DFT results

* Pca2₁ ZrO2 with 3.12% Mg on cation sites, compensated by vacancies on 1.56% of O sites, (111) film at +1% biaxial strain, one quasi-random Zr31MgO63 cell, uniform polarization reversal with oxygen crossing the cation planes, through Pbcm: r2SCAN+rVV10 average anion displacement relative to the cations 0.732 Å, path-averaged dynamical charge of the anion -2.00 e
* polar orthorhombic (Pca21) ZrO2 with Ce on 6.25% of the cation sites, (111) film at -1% biaxial strain, one quasi-random Zr30Ce2O64 cell, uniform polarization reversal with the polar and spacer layers swapping roles: r2SCAN+rVV10 average anion displacement relative to the cations 0.567 Å, path-averaged dynamical charge of the anion -1.97 e
* Pca2₁ ZrO2 with 9.38% Ba on cation sites, compensated by vacancies on 4.69% of O sites, stress-free, one quasi-random Zr29Ba3O61 cell, uniform polarization reversal with oxygen crossing the cation planes, through Pbcm: r2SCAN+rVV10 (remark: the polar phase is strongly distorted; includes an atom's hop to another site) average anion displacement relative to the cations 0.769 Å, path-averaged dynamical charge of the anion -2.00 e
* polar orthorhombic (Pca21) Hf0.5Zr0.5O2 with Lu on 6.25% of the cation sites and compensating vacancies on 1.56% of the O sites, stress-free, one quasi-random Hf15Zr15Lu2O63 cell, uniform polarization reversal with oxygen crossing the cation planes, through Pbcm: r2SCAN+rVV10 average anion displacement relative to the cations 0.704 Å, path-averaged dynamical charge of the anion -2.02 e
* Pca2₁ ZrO2 with 6.25% Gd on cation sites, compensated by vacancies on 1.56% of O sites, (111) film at +1% biaxial strain, one quasi-random Zr30Gd2O63 cell, uniform polarization reversal through the tetragonal structure: r2SCAN+rVV10 (remark: the tetragonal structure is distorted) average anion displacement relative to the cations 0.501 Å, path-averaged dynamical charge of the anion -1.99 e
* polar orthorhombic (Pca21) HfO2 with Gd on 3.12% of the cation sites and Ta on 3.12% of the cation sites, stress-free, one quasi-random Hf30GdTaO64 cell, uniform polarization reversal through the tetragonal structure: r2SCAN+rVV10 average anion displacement relative to the cations 0.573 Å, path-averaged dynamical charge of the anion -1.95 e
* Pca2₁ Hf0.5Zr0.5O2 with 6.25% Sr on cation sites, compensated by vacancies on 3.12% of O sites, stress-free, one quasi-random Hf15Zr15Sr2O62 cell, uniform polarization reversal with oxygen crossing the cation planes, through Pbcm: r2SCAN+rVV10 average anion displacement relative to the cations 0.680 Å, path-averaged dynamical charge of the anion -2.01 e
* wurtzite AlN with 8.33% La on the cation sublattice, (0001) film at -3% biaxial strain, one quasi-random Al44La4N48 cell, uniform polarization reversal through the layered hexagonal structure: r2SCAN+rVV10 average anion displacement relative to the cations 1.302 Å, path-averaged dynamical charge of the anion -2.90 e